DFT results

Q: What does HSE06 give for K3HTe (space group Pm-3m)?
A: The calculated minimum direct band gap is 4.11 eV.

Q: What does PBEsol give for Ti5MoCuGe (space group Pmm2)?
A: The average volume per atom is 15.0 Å3/atom.